Q: What does GGA-PBE give for W5Ge3Si7 [Fmm2] (-2% uniaxial strain along [100])?
A: The a is 4.526 angstrom, the length of lattice vector b is 23.14 angstrom, the lattice constant c is 8.022 angstrom, the density is 10.54 g/cm³, the average nearest-neighbor distance is 2.613 angstrom and the d_min(Ge–first shell) is 2.631 angstrom.

Task: estimate the r2SCAN meta-GGA result for GaInSb2 [R-3m, no. 166].
Answer: a 4.160 angstrom, lattice constant c 20.73 angstrom, density 6.863 g/cm³ and average nearest-neighbor distance 2.919 angstrom